{"formula": "the reaction BH2N(C(CH3)(NCH3))(CH3)* → BHN(C(CH3)(NCH3))(CH3)* + H* on Rh(111)", "xc": "rev-vdW-DF2", "remark": "this method missed its lab check; a lower, chelated state may have been missed", "activation barrier from the adsorbed reactant [eV]": 0.03}
{"formula": "the reaction CHCCH* → CHC* + CH* on Ir(100)", "xc": "RPBE//rev-vdW-DF2", "activation barrier from the adsorbed reactant [eV]": 1.00}
{"formula": "H loss from adsorbed CH3CH2OH to give CH2CH2OH* and H* on Ru(0001) after preadsorption of 1.9 C5H5 per nm²", "case": "1.59 nm² of surface per periodic cell", "xc": "RPBE//rev-vdW-DF2", "remark": "the reactant is unbound in this method, so this means little", "activation barrier from the adsorbed reactant [eV]": 1.03}
{"formula": "the reaction SiHOC(CH3)(CHC(CH3)(O))* → SiOC(CH3)(CHC(CH3)(O))* + H* on Co/Si-terminated CoSi2(110)", "xc": "rev-vdW-DF2", "remark": "this method missed its lab check", "activation barrier from the adsorbed reactant [eV]": 0.49}
{"formula": "dissociation of adsorbed SiH2CH3 into adsorbed CH3 and SiH2 on the (110) surface of tetragonal MoSi2, Mo/Si-terminated", "xc": "RPBE//rev-vdW-DF2", "activation barrier from the adsorbed reactant [eV]": 1.23}